compound, space group, system, method, remark, result, measured
Ga2CS, P3m1, -, revTPSS, -, hole effective mass (harmonic mean over directions) 0.322 m₀, -
WNbCSi, #160, ε_biax = +1.2% in the (0001) plane, MACE-MPA-0 (machine-learned potential), -, strain energy 2.562 meV per atom; mean in-plane normal stress in the tension-positive convention 2.491 GPa, -
MnFePdCo, #99, -, RPBE, -, volume 13.6 Å^3/atom, -
ordered W0.5Mo0.5O3, #31, ε_biax = +1% in the (010) plane, LDA, -, computed lowest direct bandgap 2.324 eV, -
Bi2Se3, Pnma, -, PBE, doubtful, hole effective mass (harmonic mean over directions) 0.324 m₀, "Bi2Se3 (R-3m): hole mass = 0.25 m_e (1e+19 carriers per cm³, density-of-states, p-type, approximate)"
strontium metaniobate, #123, "under biaxial strain of +2.25% in the (001) plane, other dimensions fixed", r2SCAN, doubtful, hole effective mass (harmonic mean over directions) 1.512 m₀, -
MnAs2FeO6, #160, -, SevenNet-l3i5 (machine-learned potential), without LO-TO splitting, ω_max(Γ) 717 cm-1, -
Au2CuAl, #119, -, PBE, -, D(E) averaged from about 0.2 eV below to about 0.2 eV above EF 0.256 states/eV per atom; ⟨vF⟩ 9.360 10⁵ m/s, -
YSc2N3, #139, ε_biax = -2.25% in the (110) plane, CHGNet 0.3.0 (machine-learned potential), -, volume 12.5 Å^3/atom, -
GaAl2N3, #71, -0.8% strain applied along the [100] axis, CHGNet 0.3.0+D3(BJ) (machine-learned potential), -, volume 8.7 Å^3/atom, -
In2NP, #115, -, PBEsol, -, volume 20.0 Å^3/atom, -
Ge2SbGaTe5, #156, under 4 GPa, LDA, -, volume 25.6 Å^3/atom, -
Ir2Sb, #225, -, MACE-MPA-0 (machine-learned potential), -, bulk modulus B0 181 GPa, -
ordered Sn0.25Si0.75, #143, -, GFN1-xTB (tight binding), -, volume 24.0 Å^3/atom, -
Ti3VB4, #6, -, PET-MAD-S 1.6 (machine-learned potential), -, volume 10.2 Å^3/atom, -
SrCu2O2, I41/amd, -, PBEsol, -, computed band gap 1.76 eV, "band gap = 3.3 eV (tetragonal, direct)"